Computed values

Rb<sub>5</sub>PSe<sub>4</sub>F<sub>2</sub> (No. 38); r2SCAN+rVV10; conduction-band density-of-states effective mass 1.0 m0; CB effective density of states at 300 K 2.6e+19 per cm³; energy separation to the next conduction band 1.33 eV; hole effective mass m<sub>h</sub>* 4.8 m0; m*<sub>DOS</sub>,h 6.1 m0; effective DOS N<sub>v</sub> (T = 300 K) 3.7e+20 per cm³
Nb<sub>3</sub>SI<sub>4</sub>Cl<sub>3</sub> (No. 156); r2SCAN+rVV10; conduction-band density-of-states effective mass 6.4 m0; CB effective density of states at 300 K 4.1e+20 per cm³; energy separation to the next conduction band 0.70 eV; hole effective mass m<sub>h</sub>* 7.4 m0; m*<sub>DOS</sub>,h 17 m0; effective DOS N<sub>v</sub> (T = 300 K) 1.7e+21 per cm³
C<sub>8</sub>H<sub>6</sub>ClN<sub>3</sub>O<sub>2</sub>S<sub>4</sub> (No. 2); r2SCAN+rVV10; conduction-band density-of-states effective mass 9.5 m0; CB effective density of states at 300 K 7.4e+20 per cm³; energy separation to the next conduction band 0.09 eV; hole effective mass m<sub>h</sub>* 20 m0; m*<sub>DOS</sub>,h 13 m0; effective DOS N<sub>v</sub> (T = 300 K) 1.1e+21 per cm³
MnSi(BO<sub>3</sub>)<sub>2</sub> (No. 148); r2SCAN+U; conduction-band density-of-states effective mass 11 m0; CB effective density of states at 300 K 9.3e+20 per cm³; spacing of the two lowest conduction bands in the spin channel of the CBM 0.01 eV; hole effective mass m<sub>h</sub>* 5.3 m0; m*<sub>DOS</sub>,h 15 m0; effective DOS N<sub>v</sub> (T = 300 K) 1.5e+21 per cm³
BaCaZr<sub>8</sub>(PO<sub>4</sub>)<sub>12</sub> (No. 2); r2SCAN; conduction-band density-of-states effective mass 7.0 m0; CB effective density of states at 300 K 4.7e+20 per cm³; energy separation to the next conduction band 0.05 eV; hole effective mass m<sub>h</sub>* 32 m0; m*<sub>DOS</sub>,h 19 m0; effective DOS N<sub>v</sub> (T = 300 K) 2.1e+21 per cm³
SrCu2(BO3)2 (I-42m); r2SCAN; conduction-band density-of-states effective mass 5.0 m0; CB effective density of states at 300 K 2.8e+20 per cm³; spacing of the two lowest conduction bands in the spin channel of the CBM 0.13 eV; hole effective mass m<sub>h</sub>* 28 m0; m*<sub>DOS</sub>,h 18 m0; effective DOS N<sub>v</sub> (T = 300 K) 2e+21 per cm³
bismuth iron oxide (BiFeO<sub>3</sub>) (No. 12); r2SCAN+U; conduction-band density-of-states effective mass 6.1 m0; CB effective density of states at 300 K 3.8e+20 per cm³; spacing of the two lowest conduction bands in the spin channel of the CBM 0.05 eV; hole effective mass m<sub>h</sub>* 1.8 m0; m*<sub>DOS</sub>,h 2.4 m0; effective DOS N<sub>v</sub> (T = 300 K) 9.2e+19 per cm³
NaAgGeF<sub>6</sub> (No. 163); r2SCAN; conduction-band density-of-states effective mass 0.56 m0; CB effective density of states at 300 K 1.1e+19 per cm³; energy separation to the next conduction band 1.58 eV; hole effective mass m<sub>h</sub>* 7.0 m0; m*<sub>DOS</sub>,h 22 m0; effective DOS N<sub>v</sub> (T = 300 K) 2.6e+21 per cm³
cinnabar HgTe; r2SCAN+rVV10; conduction-band density-of-states effective mass 0.39 m0; CB effective density of states at 300 K 6.2e+18 per cm³; energy separation to the next conduction band 0.88 eV; hole effective mass m<sub>h</sub>* 0.73 m0; m*<sub>DOS</sub>,h 0.76 m0; effective DOS N<sub>v</sub> (T = 300 K) 1.7e+19 per cm³; vs lab value: HgTe (zincblende, F-43m): hole mass 0.4 m_e
chromium titanium niobium oxide (Cr<sub>3</sub>Ti<sub>3</sub>Nb<sub>2</sub>O<sub>16</sub>) (No. 1); r2SCAN+U; conduction-band density-of-states effective mass 6.4 m0; CB effective density of states at 300 K 4e+20 per cm³; spacing of the two lowest conduction bands in the spin channel of the CBM 1.67 eV; energy distance to the bottom of the conduction band of opposite spin 1.58 eV; hole effective mass m<sub>h</sub>* 6.3 m0; m*<sub>DOS</sub>,h 3.8 m0
SbI<sub>3</sub>Br<sub>2</sub>Cl<sub>6</sub> (No. 2); r2SCAN+rVV10; conduction-band density-of-states effective mass 3.9 m0; CB effective density of states at 300 K 1.9e+20 per cm³; energy separation to the next conduction band 0.53 eV; hole effective mass m<sub>h</sub>* 3.0 m0; m*<sub>DOS</sub>,h 5.5 m0; effective DOS N<sub>v</sub> (T = 300 K) 3.2e+20 per cm³
C<sub>6</sub>H<sub>4</sub>Cl<sub>2</sub> (No. 14); r2SCAN+rVV10; conduction-band density-of-states effective mass 4.3 m0; CB effective density of states at 300 K 2.2e+20 per cm³; energy separation to the next conduction band 0.00 eV; hole effective mass m<sub>h</sub>* 6.4 m0; m*<sub>DOS</sub>,h 14 m0; effective DOS N<sub>v</sub> (T = 300 K) 1.3e+21 per cm³
Tl<sub>2</sub>BrCl (No. 123); r2SCAN+rVV10; conduction-band density-of-states effective mass 0.57 m0; CB effective density of states at 300 K 1.1e+19 per cm³; energy separation to the next conduction band 0.11 eV; hole effective mass m<sub>h</sub>* 0.41 m0; m*<sub>DOS</sub>,h 0.65 m0; effective DOS N<sub>v</sub> (T = 300 K) 1.3e+19 per cm³
C<sub>14</sub>H<sub>14</sub>CuIN<sub>2</sub>O<sub>2</sub> (No. 7); r2SCAN+rVV10; conduction-band density-of-states effective mass 4.9 m0; CB effective density of states at 300 K 2.7e+20 per cm³; energy separation to the next conduction band 0.00 eV; hole effective mass m<sub>h</sub>* 3.5 m0; m*<sub>DOS</sub>,h 4.8 m0; effective DOS N<sub>v</sub> (T = 300 K) 2.6e+20 per cm³
barium yttrium vanadium fluoride (Ba<sub>2</sub>YV<sub>2</sub>F<sub>11</sub>) (No. 145); r2SCAN+U; conduction-band density-of-states effective mass 0.58 m0; CB effective density of states at 300 K 1.1e+19 per cm³; spacing of the two lowest conduction bands in the spin channel of the CBM 0.32 eV; energy distance to the bottom of the conduction band of opposite spin 0.02 eV; m*<sub>DOS</sub>,h 25 m0; effective DOS N<sub>v</sub> (T = 300 K) 3.1e+21 per cm³
lithium aluminum selenide (LiAl<sub>5</sub>Se<sub>8</sub>) (No. 111); r2SCAN+rVV10; conduction-band density-of-states effective mass 0.60 m0; CB effective density of states at 300 K 1.2e+19 per cm³; energy separation to the next conduction band 0.04 eV; hole effective mass m<sub>h</sub>* 1.0 m0; m*<sub>DOS</sub>,h 3.9 m0; effective DOS N<sub>v</sub> (T = 300 K) 2e+20 per cm³
Rb3BiCd2O6 (C2/m); r2SCAN; conduction-band density-of-states effective mass 0.38 m0; CB effective density of states at 300 K 6e+18 per cm³; energy separation to the next conduction band 3.08 eV; hole effective mass m<sub>h</sub>* 3.6 m0; m*<sub>DOS</sub>,h 7.0 m0; effective DOS N<sub>v</sub> (T = 300 K) 4.7e+20 per cm³
Ti<sub>3</sub>SeBr<sub>4</sub>Cl<sub>3</sub> (No. 143); r2SCAN+U+rVV10; conduction-band density-of-states effective mass 7.4 m0; CB effective density of states at 300 K 5e+20 per cm³; spacing of the two lowest conduction bands in the spin channel of the CBM 0.00 eV; energy distance to the bottom of the conduction band of opposite spin 0.46 eV; hole effective mass m<sub>h</sub>* 7.1 m0; m*<sub>DOS</sub>,h 6.4 m0
rubidium chromium vanadium sulfide (RbCrVS<sub>3</sub>) (No. 11); r2SCAN; conduction-band density-of-states effective mass 7.8 m0; CB effective density of states at 300 K 5.5e+20 per cm³; spacing of the two lowest conduction bands in the spin channel of the CBM 0.01 eV; hole effective mass m<sub>h</sub>* 1.8 m0; m*<sub>DOS</sub>,h 3.3 m0; effective DOS N<sub>v</sub> (T = 300 K) 1.5e+20 per cm³
RbSbB<sub>2</sub>O<sub>6</sub> (No. 9); r2SCAN; conduction-band density-of-states effective mass 0.62 m0; CB effective density of states at 300 K 1.2e+19 per cm³; energy separation to the next conduction band 2.61 eV; hole effective mass m<sub>h</sub>* 4.4 m0; m*<sub>DOS</sub>,h 4.4 m0; effective DOS N<sub>v</sub> (T = 300 K) 2.4e+20 per cm³
sodium lithium technetium oxide (NaLiTcO<sub>4</sub>) (No. 63); r2SCAN; conduction-band density-of-states effective mass 17 m0; CB effective density of states at 300 K 1.8e+21 per cm³; spacing of the two lowest conduction bands in the spin channel of the CBM 0.39 eV; hole effective mass m<sub>h</sub>* 20 m0; m*<sub>DOS</sub>,h 25 m0; effective DOS N<sub>v</sub> (T = 300 K) 3.2e+21 per cm³
FrCl<sub>4</sub>F (No. 12); r2SCAN+rVV10; conduction-band density-of-states effective mass 5.8 m0; CB effective density of states at 300 K 3.5e+20 per cm³; energy separation to the next conduction band 1.49 eV; hole effective mass m<sub>h</sub>* 4.3 m0; m*<sub>DOS</sub>,h 8.5 m0; effective DOS N<sub>v</sub> (T = 300 K) 6.2e+20 per cm³
lithium calcium uranium chloride (Li<sub>2</sub>CaUCl<sub>8</sub>) (No. 2); r2SCAN+U; conduction-band density-of-states effective mass 15 m0; CB effective density of states at 300 K 1.4e+21 per cm³; spacing of the two lowest conduction bands in the spin channel of the CBM 0.34 eV; energy distance to the bottom of the conduction band of opposite spin 0.97 eV; hole effective mass m<sub>h</sub>* 49 m0; m*<sub>DOS</sub>,h 11 m0
TbErCu2O4 (P-3m1); r2SCAN; conduction-band density-of-states effective mass 1.9 m0; CB effective density of states at 300 K 6.4e+19 per cm³; energy separation to the next conduction band 0.51 eV; hole effective mass m<sub>h</sub>* 3.4 m0; m*<sub>DOS</sub>,h 14 m0; effective DOS N<sub>v</sub> (T = 300 K) 1.2e+21 per cm³